First-principles data

[r2SCAN+D4] Te6S3O20 in Pm: net spin moment = 0.00 Bohr magnetons per atom
[DFT (r2SCAN)] Sr4Sn2MoO10 (strontium tin molybdenum oxide) in P21/c: maximum local moment m_max = 0.95 μB, magnetization = 0.00 T, E(lowest non-FM order) − E(FM) = -65 meV per magnetic atom
[r2SCAN, from the Fermi surface] HfCoSi in Pnma: average Drude plasma frequency = 1.83 eV
[DFT (r2SCAN)] Pt-Sn compound Pt4Sn in I4/m: net spin moment = 0.00 Bohr magnetons per atom